DFT results

Compound & Symmetry & Method & Remark & Top optical phonon [cm⁻¹] \\
\hline
tetragonal hafnium zirconium oxide (HfZrO$_{4}$) & I$\bar{4}$m2 & DFT-PBEsol & without LO-TO splitting & 638 \\